crystal	space group	theory	result
Ca3Al4Sn2	P-62m	DFT-r2SCAN	nearest-neighbour Al–Al distance 2.84 Å; first-neighbor distance r(Al–Sn) 2.91 Å; first-neighbor distance r(Ca–Al) 3.04 Å
IrRuTi₂	P4/mmm, No. 123	DFT-r2SCAN	first-neighbor distance r(Ti–Ru) 2.66 Å; first-neighbor distance r(Ti–Ir) 2.68 Å
AlF3	Cmmm	DFT-r2SCAN	first-neighbor distance r(Al–F) 1.79 Å
PdSn₄Sr₂Zn₃	P4̄m2, No. 115	DFT-r2SCAN	first-neighbor distance r(Zn–Sn) 2.63 Å; first-neighbor distance r(Pd–Sn) 2.71 Å; first-neighbor distance r(Sr–Sn) 3.52 Å
Ga₃NbRu₄	Pmmm, No. 47	DFT-r2SCAN	first-neighbor distance r(Ru–Ga) 2.61 Å; first-neighbor distance r(Nb–Ru) 2.63 Å
AsIrLa₄Se₂	P2/m, No. 10	r2SCAN+rVV10	first-neighbor distance r(La–Ir) 2.81 Å; first-neighbor distance r(La–As) 2.99 Å; first-neighbor distance r(La–Se) 3.06 Å
Na2Au	I4/mcm	DFT-r2SCAN	nearest-neighbour Au–Au distance 2.81 Å; first-neighbor distance r(Na–Au) 3.04 Å
CsNa3Tl2I6	C2/m	r2SCAN+rVV10	first-neighbor distance r(Na–I) 3.15 Å; first-neighbor distance r(Tl–I) 3.44 Å; first-neighbor distance r(Cs–I) 3.67 Å
PdAuZn6	P4/mmm	DFT-r2SCAN	first-neighbor distance r(Pd–Zn) 2.70 Å; nearest-neighbour Zn–Zn distance 2.70 Å; first-neighbor distance r(Au–Zn) 2.72 Å
CdO₁₂S₃Ti	R3c, No. 161	DFT-r2SCAN	first-neighbor distance r(S–O) 1.45 Å; first-neighbor distance r(Ti–O) 1.94 Å; first-neighbor distance r(Cd–O) 2.24 Å
Dy₂K₂PaS₆	C2/m, No. 12	r2SCAN+rVV10	first-neighbor distance r(Pa–S) 2.73 Å; first-neighbor distance r(Dy–S) 2.74 Å; first-neighbor distance r(K–S) 3.19 Å
Co₆Si₄Y	P6̄m2, No. 187	DFT-r2SCAN	first-neighbor distance r(Co–Si) 2.27 Å; first-neighbor distance r(Y–Si) 2.89 Å
P₇Pb	P2₁/c, No. 14	DFT-r2SCAN	nearest-neighbour P–P distance 2.19 Å; first-neighbor distance r(Pb–P) 2.84 Å
PdRhV	Cmcm, No. 63	DFT-r2SCAN	first-neighbor distance r(V–Rh) 2.62 Å; nearest-neighbour Pd–Pd distance 2.64 Å
InGaTeO6	P-31c	DFT-r2SCAN	first-neighbor distance r(Te–O) 1.93 Å; first-neighbor distance r(Ga–O) 1.97 Å; first-neighbor distance r(In–O) 2.20 Å
CeIS	Pbca, No. 61	r2SCAN+rVV10	first-neighbor distance r(Ce–S) 2.83 Å; first-neighbor distance r(Ce–I) 3.27 Å
Hf₅Sn₃Zn	P6₃/mcm, No. 193	DFT-r2SCAN	first-neighbor distance r(Hf–Zn) 2.71 Å; nearest-neighbour Hf–Hf distance 2.90 Å; first-neighbor distance r(Hf–Sn) 2.94 Å
AsCl₅Rb₂	I4mm, No. 107	r2SCAN+rVV10	first-neighbor distance r(As–Cl) 2.19 Å; first-neighbor distance r(Rb–Cl) 3.41 Å
C₄H₃N₃	Pc, No. 7	r2SCAN+rVV10	first-neighbor distance r(H–N) 1.03 Å; first-neighbor distance r(C–H) 1.08 Å; first-neighbor distance r(C–N) 1.16 Å; nearest-neighbour C–C distance 1.38 Å
FeHgAsO	P4/nmm	DFT-r2SCAN	first-neighbor distance r(Fe–O) 2.08 Å; first-neighbor distance r(Fe–As) 2.39 Å; first-neighbor distance r(Hg–As) 2.73 Å
CaCl₆Na₂Sr	R3, No. 146	r2SCAN+rVV10	first-neighbor distance r(Na–Cl) 2.71 Å; first-neighbor distance r(Ca–Cl) 2.72 Å; first-neighbor distance r(Sr–Cl) 2.85 Å
Zr2Co5AlB2	P4/mbm	DFT-r2SCAN	first-neighbor distance r(Co–B) 2.09 Å; first-neighbor distance r(Zr–B) 2.53 Å; first-neighbor distance r(Co–Al) 2.54 Å
SrRhP	P213	DFT-r2SCAN	first-neighbor distance r(Rh–P) 2.28 Å; first-neighbor distance r(Sr–P) 3.11 Å
C6H8N2O4S	P21/m	r2SCAN+rVV10	first-neighbor distance r(H–N) 1.03 Å; first-neighbor distance r(H–O) 1.03 Å; first-neighbor distance r(C–H) 1.07 Å; first-neighbor distance r(C–O) 1.22 Å; first-neighbor distance r(C–N) 1.31 Å; first-neighbor distance r(C–S) 1.73 Å